DFT-r2SCAN run on low-density a-InGaZnO₄ (ρ = 4.75 g/cm³), In atom (with a share of the trapped electrons; neighbours O at 2.07, 2.15, 2.19 and 2.30 Å; nearest metal In at 2.96 Å; 1.95 Å from the defect) at an O vacancy (charge 0; the missing O was bonded to 3 In; nearest metals In at 1.9 Å, In at 2.0 Å, In at 3.0 Å, Zn at 3.3 Å and In at 3.6 Å) (remark: such values missed their lab check, which had only other elements; a learned potential made the glass) finished: indium-115 quadrupolar coupling C_Q = 207 MHz, η (EFG) = 0.08